First-principles data

## HfZrO4 in Pc, Al on Hf's site next to Y on Hf's site, polar orthorhombic phase, Hf and Zr in alternate (001) planes, charge -1, spin 1/2, about C1 symmetry, nucleus: O with 1 Al at 1.99 Å, 1 Hf at 2.06 Å, 1 Zr at 2.21 Å and 1 O at 2.29 Å, 2.29 Å from the atom with the most spin
HSE06 hybrid DFT results
remark: this charge is never the stable one
¹⁷O HFC principal value Aii (lowest in magnitude): -10.5 MHz
intermediate-magnitude principal value of the ¹⁷O hyperfine tensor: -11.4 MHz
¹⁷O A-tensor eigenvalue of largest magnitude: -134 MHz
core contribution to the ¹⁷O Fermi contact term: 34.9 MHz

## Si2N2O in Cmc21, B on Si's site next to N on O's site, in its lowest form at each charge
r2SCAN meta-GGA results
remark: not checked against measurements
relaxation volume in charge state -1 with the Fermi level at the valence band maximum: -3.1 Å^3
defect relaxation volume in charge state -1 at EF = E_CBM: -13.7 Å^3

## elementary step HI* → H* + I* on Br/Mo(110) (Br precoverage 6.2 nm⁻²), periodic surface cell of 1.12 square nanometres
harmonic transition-state theory on RPBE//rev-vdW-DF2 results
remark: the saddle is mainly another motion than the bond's breaking
log10 of the site-normalized backward rate constant in s⁻¹ at unit coverages, 300 °C: -5.2

## bilayer of α-In2Se3-type Ga2S3 (fourfold side down) sliding from AbBcA BcCaB to AbBcA CaAbC stacking, atomic planes listed from the bottom, A/B/C for anions and a/b/c for cations
rev-vdW-DF2 results
remark: not checked against measurements
peak interlayer shear stress (out of AbBcA BcCaB stacking): 356 MPa

## CaF2 in Fm-3m, vacancy of Ca next to interstitial F, in its lowest form at each charge
HSE06 hybrid DFT results
remark: the supercell may bias an open shell's anisotropy; not checked against measurements
lower bound over defect orientations of the formation energy change per unit tensile biaxial strain in the (001) plane, defect charge 0: -143 meV/%
max. slope of formation energy vs. (001) biaxial tensile strain across orientational variants of the defect, charge 0: -78 meV/%
lowest slope of formation energy vs. tensile strain among defect orientations, uniaxial stress along [110], charge 0: -52 meV/%
rate of change of the formation energy with uniaxial-stress tensile strain along [110], q = 0, highest value over orientations: -1 meV/%

## gaseous GaCl(NMe2)2, name: chlorobis(dimethylamido)gallium
binary-encounter-Bethe (BEB) theory on G0W0 levels//ωB97X-D3(BJ) results
remark: not checked against measurements
⟨σ_ion v⟩ for Maxwellian electrons at kT_e = 2 eV: 7e-16 m³/s
⟨σ_ion v⟩ for Maxwellian electrons at kT_e = 3 eV: 5.1e-15 m³/s
⟨σ_ion v⟩ for Maxwellian electrons at kT_e = 5 eV: 3.2e-14 m³/s
⟨σ_ion v⟩ for Maxwellian electrons at kT_e = 10 eV: 1.6e-13 m³/s

## α-quartz SiO2, Zr_Si-O_i pair, energetically preferred configuration in each charge state
r2SCAN meta-GGA results
remark: the supercell may bias an open shell's anisotropy; not checked against measurements
dE_f/dε_∥ ((001) biaxial strain, tension positive, charge state -1, EF = E_VBM): -137 meV/%
dE_f/dε for uniaxial stress ∥ [100] (ε > 0 in tension, q = -1, EF = E_VBM, min. over orientations): -105 meV/%
maximum strain derivative of the defect formation energy over orientations, uniaxial tension along [100], charge state -1, Fermi level at the VBM: -5 meV/%

## amorphous oxide with a metal composition of In:Ga:Zn = 2:1:3, Ga atom (bonded to 5 O; 2.99 Å from the defect) at an O vacancy (charge +2; the missing O was bonded to 2 In and 1 Zn; nearest metals In at 2.3 Å, In at 2.5 Å, Zn at 2.8 Å, Ga at 2.9 Å and Ga at 3.0 Å)
r2SCAN meta-GGA results
remark: such values missed their lab check; a learned potential made the glass
NQCC C_Q for Ga-71: -13.8 MHz
EFG tensor asymmetry: 0.17

## indium zinc oxide (amorphous, 5 In per 1 Zn), O atom (bonded to 3 In and 1 Zn at 2.07 to 2.27 Å), non-defective cell, melt-quench realization 3
HSE06 on r²SCAN geometries results
remark: such values missed their lab check; a learned potential made the glass
oxygen-17 quadrupolar coupling C_Q: 2.74 MHz

## F-terminated α-Al2O3(0001) (10.2 F/nm²), ligand transfer F* + GaCl3 → Cl* + GaFCl2, which hands Cl to a top Al atom (originally bonded to 2 O and 2 F), in-plane supercell area: 1.37 nm2
r²SCAN+rVV10 results
remark: the starting site has a lower form
Bader charge on the reacting Al atom in the transition state: 2.58 e
Bader charge on the reacting F atom in the transition state: -0.82 e
Bader charge on the reacting Ga atom in the transition state: 1.76 e
Bader charge on the reacting Cl atom in the transition state: -0.77 e

## oxygen interstitial (O_i) in a-In-Ga-Zn-O with In:Ga:Zn = 3:1:1, where, in charge state 0, a peroxide bond joins an O lying 1.99 Å from Zn and 2.18 Å from In to an O lying 2.15, 2.24 and 2.64 Å from three In atoms
HISS results
remark: a learned potential made the glass; not checked against measurements, and a related check on crystals missed; a single hole may be bound too weakly; one site in one model; includes a lasting rearrangement of the glass
U_eff: -1.19 eV

## bare monoclinic HfO2(001), C atom (bonded to 3 H and In, and to Hf of the surface) of intact adsorbed InMe3, coverage 0.95 per nm²
HSE06 ΔSCF on r²SCAN+rVV10 geometries results
remark: its lab check passed, but had no case like this; the surface is metastable, as it has a lower form
EB(C 1s) (adsorbate-free surface E_vac = 0, calibrated to one experimental line): 289.01 eV

## non-crystalline SiOCN with 11 atom % H (represented by Si40O40N18C10H14), reaction Si-O + HBr → Si-Br + H-O of one molecule with one Si-O bond, Si–O scission at a site chosen as representative, 1.61 Å bond, target Si bound to 2 O, 1 N and 1 C, leaving-group O shared by 2 Si with a bridging angle of 152°
PBE0-D3(BJ) on r²SCAN+rVV10 geometries results
remark: barely checked against measurements; the glass is a bond-switching model; probably about 0.2 eV too low, to judge by coupled cluster on molecules; the attacked bond doesn't fully break
E(TS) − E(free molecule) − E(empty glass): 1.77 eV
barrier height from the molecule's lowest-energy configuration adjacent to the bond: 2.35 eV

## amorphous In-Ga-Zn oxide (In:Ga:Zn = 3:2:1), O atom (bonded to 3 In at 2.03 to 2.11 Å), defect-free, quenched sample 8
r2SCAN meta-GGA results
remark: such values missed their lab check; a learned potential made the glass
oxygen-17 quadrupolar coupling C_Q: 6.18 MHz
EFG tensor asymmetry: 0.36

## amorphous InGaZnO4 slab bearing 6.9 OH per square nanometer of surface, band of the rock of CH3 bonded to Si (the highest in wavenumber of 3 such; 2 modes per cell) at the reacting site before the step O-H* + O-SiMe2(NMe2)* → (O)2SiMe2* + HNMe2 (earlier: SiMe2(NMe2)2 binds at O-H and loses NMe2 as HNMe2), slab model with a cell area of 1.2 nm²
DFT (PBEsol) results
remark: not checked against measurements; one small patch, and a learned potential made the glass; rough, from few k-points
absolute IR intensity A per cell (E ∥ surface, both directions summed): 240 km/mol

## nitrogen vacancy near the Si3N4/GaN(1-100) interface, interface 2, 1.6 Å into GaN, 4×Ga coordination
HSE06 hybrid DFT results
remark: one site in one model; this method missed its lab check
A_iso(69Ga) of the atom with the highest spin population, q = -2: 2900.6 MHz

## surface reaction H2O(ads) → OH(ads) + H(ads) on Ir(111) precovered with 1.9 ethylcyclopentadienyl groups per nm², periodic surface cell of 1.61 square nanometres
RPBE//rev-vdW-DF2 results
activation energy (Ea) relative to the adsorbed reactant state: 1.00 eV
reverse barrier height, Eb,rev, from products at infinite separation on the surface: 0.86 eV
Ea,app (from the gas-phase reactant): 1.01 eV

## gaseous HfCl(NH2)3, name: triamidochlorohafnium
binary-encounter-Bethe (BEB) theory on G0W0 levels//ωB97X-D3(BJ) results
remark: not checked against measurements
peak value of the total electron ionisation cross-section Q_ion: 16.9 Å²
electron energy at the peak of the ionisation cross section: 72 eV

## monoclinic Hf0.5Zr0.5O2, space group P21/c, with Sc on 12.5% and Mo on 6.25% of cation sites, relaxed lattice parameters and positions (zero stress), one Hf13Zr13Sc4Mo2O64 SQS, no configurational averaging
DFT (PBEsol) results
remark: not checked against measurements
computed Eg (counting any defect levels): 1.7 eV

## amorphous Si40O70 cell representing SiOₓ at x = 1.75, one He atom, most stable site in a single supercell, center 3.08 Å from the nearest unperturbed host atom, shortest guest–host distance d(He–O) = 3.10 Å
PBE0-D3(BJ) on r²SCAN+rVV10 geometries results
remark: not checked against measurements; the glass is a bond-switching model
gas insertion energy E_ins (w.r.t. the free gas, negative for binding): -0.06 eV

## V_O in amorphous In-Zn-O (In:Zn = 1:2 at. ratio), sample #5, 156 atoms
HSE06 + transition-state theory with r²SCAN prefactors results
remark: a learned potential made the glass; not checked against measurements; corrected for the glass's own relaxation
lg(D / cm² s⁻¹) at 200 °C, Fermi level at EC, with trapping at charge 0: -15.7
lg(D / cm² s⁻¹) at 400 °C, Fermi level at EC, with trapping at charge 0: -11.0

## amorphous oxide with a metal composition of In:Ga:Zn = 2:1:2, O atom (bonded to 2 In and 1 Zn; 3.93 Å from the defect) at interstitial H (charge +1; as a hydroxyl; nearest metals In at 2.6 Å, In at 2.7 Å, Ga at 2.7 Å, In at 2.8 Å and In at 3.0 Å)
r2SCAN meta-GGA results
remark: not checked against measurements; a learned potential made the glass; without the cell's charged background, about 0.2 eV higher per unit of positive charge; with the core hole its sign may differ
O 1s BE shift (initial state only) vs. mean O BE of the defect-free film: 0.32 eV
initial-state oxygen 1s core-electron binding energy minus that of the same atom without the defect: 0.20 eV

## the reaction Al(EtCp)* → Al* + (EtCp)* on Al-terminated NiAl(100)
RPBE//rev-vdW-DF2 results
remark: this method puts whole depositions too far uphill; an adsorbate's ring lies on the surface, and has nearly left its metal
reaction energy for separately adsorbed reactants and products: -1.26 eV

## amorphous In-Ga oxide (In:Ga = 3:1), Ga atom (neighbours O at 1.82, 1.85 and 1.87 Å; H at 1.57 Å; nearest metal In at 3.24 Å; 1.57 Å from the defect) at interstitial H (charge -1; as H on metal; nearest metals Ga at 1.6 Å, In at 2.4 Å, In at 3.1 Å, In at 3.3 Å and Ga at 3.6 Å)
r2SCAN meta-GGA results
remark: such values missed their lab check; a learned potential made the glass; usually not the lowest form at this charge; includes a lasting rearrangement of the glass
NQCC C_Q for Ga-71: -16.6 MHz
EFG tensor asymmetry: 0.69